cubic SrCaAuAs [F-43m]; r2SCAN+rVV10; lattice vibrational free energy at 50 K: 18 meV per atom; lattice vibrational free energy at 100 K: 11 meV per atom; lattice vibrational free energy at 200 K: -19 meV per atom; lattice vibrational free energy at 298 K: -60 meV per atom; lattice vibrational free energy at 600 K: -232 meV per atom; lattice vibrational free energy at 1000 K: -519 meV per atom